Computed values

monoclinic HfO2 (P21/c), Ti-H pair (Ti_Hf–H_i), net spin 1 μB at charge 0 and 0 μB at charge -1, in a metastable form at charge 0 / r²SCAN (remark: one charge is never the lowest (negative U); such energies were too low in their lab check) / vertical photoionization energy (electron release from charge -1): 4.02 eV
Mo(C6H6) adsorbed on Mo(321) already carrying 16.2 O adatoms per square nanometre, 1.11 nm² cell / r²SCAN+rVV10//rev-vdW-DF2 (remark: the same calculation in rev-vdW-DF2 missed its lab check on clean surfaces; an adsorbed state may be short-lived) / formation energy (against Mo(s), CH4(g) and H2(g)): 5.54 eV
H diffusion along the Σ5 (310)[001] symmetric tilt grain boundary in fcc Ir / RPBE (remark: the same calculation in r2SCAN missed its lab check) / energy of the substitutional H above the most stable state of H there: 0.97 eV / energy of the interstitial H above the most stable state of H there: 0.00 eV
orthorhombic IrSi (Pnma), Sn substitutional on Ir (Sn_Ir), rich limits set by the pure elements or spontaneous vacancies, ignoring other compounds / optB86b-vdW on r²SCAN geometries (remark: not checked against measurements) / solution energy (Ir-rich, Sn from bulk Sn): 2.04 eV / solution energy (Si-rich, Sn from bulk Sn): 0.74 eV
Si3N4 (amorphous, surface NH2: 4.3 nm⁻², surface NH: 4.3 nm⁻²), band of the antisymmetric N-H stretch of hydrogen-bonded NH2 bonded to Si (one mode per cell) at the reacting site after the step N-H* + HfCl4 → N-HfCl3* + HCl, 1.2 nm² cell / r²SCAN+rVV10 (remark: such values missed their lab check in r2SCAN+rVV10; one small patch, and a learned potential made the glass; the product may have lower forms) / harmonic wavenumber: 3622 cm-1 / harmonic wavenumber with D in place of H: 2670 cm-1
amorphous Ga2O3, O atom (bonded to 3 Ga; 2.67 Å from the defect) at an O vacancy holding one H (charge +1; as H on metal; the missing O was bonded to 3 Ga; nearest metals Ga at 1.7 Å, Ga at 1.9 Å, Ga at 2.3 Å, Ga at 3.0 Å and Ga at 3.7 Å) / r²SCAN (remark: such values missed their lab check; a learned potential made the glass) / quadrupole coupling C_Q of ¹⁷O: 6.82 MHz / field-gradient asymmetry η: 0.28
InGaZnO4 (P2/m), vacancy of Ga next to a vacancy of O, with its cations ordered, on the O site with 2 Ga + 2 Zn neighbours at a mean 1.99 Å, net spin 1 μB at charge +2 and 2 μB at charge +1, in a metastable form at charge +2 / HSE06 + one-dimensional multiphonon theory (remark: may be a broken-symmetry spin state; one charge is never the lowest (negative U); the carrier's state changes on the way, so the curve is extrapolated; from an extrapolated curve; other routes probably dominate; such values missed their lab check badly, and real capture can be far faster) / direct multiphonon capture cross-section at 300 K (electron capture at charge +2): 2.1e-22 cm² / direct multiphonon capture cross-section at 150 K (electron capture at charge +2): 5.1e-24 cm² / direct multiphonon capture cross-section at 450 K (electron capture at charge +2): 6.7e-21 cm² / direct multiphonon capture coefficient at 300 K (electron capture at charge +2): 5e-15 cm³/s / activation energy of the capture cross-section near 300 K (electron capture at charge +2): 0.20 eV
slab model of the monoclinic ZrO2 (-111) surface (P21/c, free-standing, 6 cation layers), 2×1 cell, bare, doped with 1 Si for Zr per 89 Å² cell, dopants in the middle layers / PBEsol on r²SCAN+rVV10 geometries (remark: not checked against measurements) / solution energy (taking up α-cristobalite and giving off monoclinic ZrO2): 2.088 eV per Si / magnitude of the change on doping in the vacuum-level step: 0.17 eV
adsorbate-free monoclinic ZrO2(-111), band of the symmetric Hf-O stretch of O bonded to Hf and two Zr (mixed with the skeletal bend at Zr bonded to seven O; one mode per cell) at the reacting site after the step HfCl3* → HfCl2* + Cl* (earlier: HfCl4 dissociates at its bond to Cl), 1.3 nm² cell / r²SCAN+rVV10 (remark: such values missed their lab check in r2SCAN+rVV10; the product may have lower forms) / harmonic wavenumber: 658 cm-1
(110) ZnF2, reaction Zn* + 2 F* + 2 Hacnac(g) → Zn vacancy + Zn(acnac)2(g) + 2 HF(g) (acnac = 4-iminopent-2-en-2-olate) at a top Zn atom (originally bonded to 5 F), 1.65 nm² cell / r²SCAN+rVV10 (remark: this method missed its lab check on which materials etch) / overall reaction energy per atom removed: 3.06 eV
cubic CoSi2 (Fm-3m), F in an interstitial position (F_i), having pushed one Co off its site / GGA-PBEsol (remark: not checked against measurements) / formation energy relative to that of F's most stable site (extreme Co-rich limit, where a native defect costs no energy): 0.00 eV / formation energy relative to that of F's most stable site (extreme Si-rich limit, where a native defect costs no energy): 0.68 eV / formation energy relative to that of F's most stable site (chemical potentials midway between their two extremes): 0.25 eV
α-quartz SiO2(0001) with 9.7 geminal silanol groups/nm², dosed with 5.6 HF/nm², one impact of a neutral 25 eV Ar atom, incident along the normal, aimed at a point 0.1 Å from the highest Si atom, on a line that passes 0.63 Å from O 3.1 Å above the top and 0.63 Å from H 2.6 Å above the top, slab at 0 K, depths below the host's highest atom, negative above it / r²SCAN molecular dynamics (remark: one trajectory, not a mean) / depth of the projectile (at 53.3 fs): -2.70 Å / depth of the projectile (at 121.3 fs): -1.23 Å / depth of the projectile (at 207.9 fs): -2.09 Å / depth of the projectile (at 294.7 fs): -3.31 Å / depth of the projectile (at 412 fs): -4.82 Å
pristine Si0.5Ge0.5(100) with buckled dimers in a p(2×2) arrangement, C atom (bonded to H, 2 C and Ru; one of 8 alike) of intact adsorbed RuCp2, coverage 0.82 per nm² / HSE06 ΔSCF on r²SCAN+rVV10 geometries (remark: its lab check passed, but had no case like this; one random arrangement of the alloy; partly dissociated, with a bond stretched by over 18%; less sure, as electrons probably drifted into a level that the hole pulls down) / core-level C 1s binding energy (from the vacuum level of the adsorbate-free surface, calibrated to one measured line): 290.14 eV
Hf_Pt point defect in suspended monolayer 1T-PtSe2 / rev-vdW-DF2 / most stable charge with Fermi level in mid gap: 0.00 e
the gas-phase protolysis VOCl3 + CH3CH(CH3)OH → VO(CH3CH(CH3)O)Cl2 + HCl / PBE0-D3(BJ)//ωB97X-D3(BJ) (remark: the same calculation in ωB97M-V missed its lab check on activation energies) / activation enthalpy at 298 K (from separated reactants, singlet path): 21.7 kJ/mol
thermal ALD process for Mo5Si3 with Mo(C6H6)2 as the first precursor and Si2H6 as the second reactant on Si-terminated Mo5Si3(110), doses: 10 Pa for 2 s then 100 Pa for 10 s, with 5 s purges / a mean-field microkinetic model on optB88-vdW//rev-vdW-DF2 (worse than guessing on published processes) (remark: this model missed its lab check; the model has no sink for the precursor's carbon, so any that stays limits growth; no growth of Mo5Si3; that may be false, as this functional puts deposition too far uphill; the lack of growth may be false, as a ligand can't leave in the model) / net Mo growth per cycle (100 °C): 0.00 atoms/nm² / net Si growth per cycle (100 °C): 0.00 atoms/nm²
tetragonal HfSiO4 (I41/amd), Mn substitutional on Hf (Mn_Hf), net spin 5 μB at charge +2 and 4 μB at charge +1 / HSE06 (remark: the spin is unsure) / transition level above valence band (+2/+1): 0.28 eV / transition level below conduction band (+2/+1): 6.96 eV
2H-AlN, B-Ga pair (B_Al–Ga_Al), charge 0, atom: Ga with 4 N at 1.92 to 1.99 Å, part of the defect / r²SCAN ΔSCF (remark: such values missed their lab check, which had only other elements) / core-level Ga 2p binding-energy shift (relative to Ga on Al's site at charge 0): 0.00 eV / initial-state part of the Ga 2p shift (relative to Ga on Al's site at charge 0): 0.02 eV / final-state (screening) part of the Ga 2p shift (relative to Ga on Al's site at charge 0): -0.02 eV
alpha-Al2O3 (R-3c), La-Si pair (La_Al–Si_Al), charge 0, spin 1/2, about C1 symmetry, nucleus: O with 1 Si at 1.71 Å, 2 Al at 1.83 to 1.93 Å and 1 La at 2.55 Å, 1.71 Å from the atom with the most spin / r²SCAN on HSE06 geometries (remark: this charge is never the stable one) / net spin on the atom (in its Voronoi cell): 0.081 electrons
bare Pnma-NiSi(010) (shortest cell edge along b), surface Ni atom (bonded to 4 Si, and to Cl of the adsorbate; 0.1 Å above the adsorbate-free surface's top heavy atom) beside intact adsorbed SiCl2, coverage 0.89 per nm² / RPBE ΔSCF on r²SCAN+rVV10 geometries (remark: its lab check passed, but had no case like this; the thin slab distorts; the surface is metastable, as it has a lower form; its calibration, in a metal, may not carry over; at best metastable, as a reacted form is lower) / core-level Ni 2p3/2 binding energy (from the Fermi level, calibrated to one measured line): 852.79 eV
gaseous Mo(CO)5(SMe2), name: pentacarbonyl(dimethyl sulfide)molybdenum / ωB97X-D3(BJ) / largest C-Mo-S angle: 179 degrees
O vacancy near the interface between amorphous Al2O3 and monolayer WSe2, Al2O3 on top, 5.8 Å into the amorphous Al2O3 from interface 1, at a site bonded to 4 Al / HSE06+D3(BJ) (remark: one site in one model; one charge is only metastable; the glass itself may hold the carrier; an unsure charge correction; a lower structure may be missing; this method missed its lab check) / transition level above valence band of monolayer WSe2 (+2/+1): 2.69 eV / transition level below conduction band of monolayer WSe2 (+2/+1): -0.94 eV / transition level above valence band of amorphous Al2O3 (+2/+1): 5.00 eV / transition level below conduction band of amorphous Al2O3 (+2/+1): 0.44 eV
amorphous In-Zn-O with In:Zn = 2:1, O atom (neighbours Zn at 1.99 Å (which has 4 O), In at 2.09 Å (6 O), In at 2.11 Å (4 O), In at 2.22 Å (6 O); 3.51 Å from the defect) at an O vacancy (charge 0; the missing O was bonded to 3 In; nearest metals In at 1.7 Å, In at 2.1 Å, In at 3.4 Å, In at 3.6 Å and In at 3.8 Å) / HSE06 ΔSCF on r²SCAN geometries (remark: not checked against measurements; a learned potential made the glass; it may ionize in a larger cell) / core-level O 1s binding-energy shift (relative to its element's mean in the defect-free film): -0.25 eV
2H-MoS2 (P63/mmc), Ti-H pair (Ti_Mo–H_i), 2H polytype, at the measured lattice, charge -1, Cs symmetry, atom: the defect's H, with 1 S as neighbours / r²SCAN (remark: the structure may be metastable in r2SCAN) / single-atom (Einstein) wavenumber (stiffest axis, with all other atoms held): 2495 cm-1 / single-atom (Einstein) wavenumber (middle axis, with all other atoms held): 527 cm-1 / single-atom (Einstein) wavenumber (softest axis, with all other atoms held): 497 cm-1
interstitial Ag atom in amorphous SiOC with 9% C and no H, mean over cells' lowest sites / DD-PBE0 on r²SCAN geometries (remark: not checked against measurements; the glass is a bond-switching model) / transition level above valence band (+1/-1): 4.93 eV
clean (10-10) surface of GaN, intact adsorbed Mo(CO)6, coverage 1.01 per nm² / r²SCAN on r²SCAN+rVV10 geometries / shift of the vacuum level by the adsorbate (relative to the adsorbate-free surface): -0.29 eV
amorphous InGaZnO_x (In/Ga/Zn molar ratio 1/4/1), Zn atom (neighbours O at 1.92, 1.92 and 1.93 Å; H at 1.67 Å; nearest metal Zn at 2.62 Å; 1.67 Å from the defect) at an O vacancy holding two H (charge +2; as one H on metal and a hydroxyl; the missing O was bonded to 1 In, 1 Ga and 2 Zn; nearest metals Zn at 1.9 Å, Zn at 2.0 Å, Ga at 2.2 Å, In at 2.4 Å and Ga at 3.5 Å) / HSE06 ΔSCF on r²SCAN geometries (remark: not checked against measurements; a learned potential made the glass; the structure isn't a minimum in HSE06; without the cell's charged background, about 0.2 eV higher per unit of positive charge) / core-level Zn 2p binding-energy shift (relative to its element's mean in the defect-free film): 0.46 eV
NbN/Al0.86Sc0.14N/NbN stack in short circuit ((0001)-oriented wurtzite film, N-terminated (111) electrodes), 8 cation planes thick, ordered alloy with zigzag chains of the rarer cation, rock-salt NbN strained to fit the film, single domain / LDA on r²SCAN+rVV10 geometries (remark: not checked against measurements; an electrode reconstructed; an interface reacted) / out-of-plane electric field in the film (negative if it opposes the polarization): -3.2 MV/cm
otherwise hydrogen-covered silicon (110) face, band of the Si-C stretch of CH3 bonded to Si (one mode per cell) at the reacting site after the step SiH3CH3(g) → SiH3* + CH3* (at two bonded surface atoms (bare Si and bare Si)), 1.3 nm² cell / rev-vdW-DF2 (remark: not checked against measurements; the product may have lower forms) / infrared intensity (per cell, field normal to the surface): 0.8 km/mol
the reaction SiHCl3* → SiCl3* + H* on Ru/Si-terminated CsCl-type RuSi(110) precovered with 14.4 Si per nm², 0.97 nm² cell / harmonic transition-state theory on RPBE//rev-vdW-DF2 (remark: the surface itself rearranges) / log10 of the backward rate constant in s⁻¹ (300 °C, per site at unit coverages): 0.1
hexafluorobutadiene adsorbed on bare bixbyite Y2O3(111), coverage 0.52 per nm², intact / r²SCAN+rVV10 (remark: at best metastable, as a reacted form is lower in r2SCAN+rVV10) / net Bader charge on the adsorbate: -0.33 e / vacuum level shift on adsorption: 0.51 eV
gas-phase dissociative ionization e⁻ + Sb(NMe2)2 → Sb(NMe2) + NMe2⁺ (rearranged) + 2 e⁻ / CCSD(T)//ωB97X-D3(BJ) (remark: not checked against measurements; a ground state's spin is unsure) / thermochemical threshold energy at 0 K: 7.84 eV